Simulation summary

MoRh2Ti3(10-10) (space group P-3m1, No. 164), 3.8 Å film by DFT (PBEsol) → electronic density of states near the Fermi level (within about 0.2 eV) 1.006 states/eV per atom